Simulation summary

When 151Eu Mössbauer spectroscopy of SrEuAuSb (space group No. 216) is calculated with r2SCAN+rVV10, the Eu isomer shift δ (vs. EuF3) is -10.1 mm/s and the e²qQ for Eu is 0.00 mm/s.

When LaNi3As2 (space group C2/m) is calculated with r²SCAN, the CIELAB lightness L* is 75, the CIELAB a* is -1, the CIE 1976 b* coordinate is 4 and the chroma (C*_ab) is 5.

We ran HSE on Rb3BiSe3 (space group No. 198) and found that its calculated smallest direct band-gap energy E_g,dir is 2.89 eV, its calculated E_g (with SOC) is 2.54 eV and its calculated direct gap E_g,dir with spin-orbit coupling included is 2.54 eV.

We ran r²SCAN on Sc3NiRu2Ga3 (space group P-62m) and found that its average interband dielectric loss factor ε″ over the 800–2500 nm band is 48.